Computed values

SnMoSe4, substitutional Br on the Se site (next to 2 Mo and 1 Sn) in a sheet, on 1 of 24 sublattice sites
functional: LDA
E_vac − EF: 5.64 eV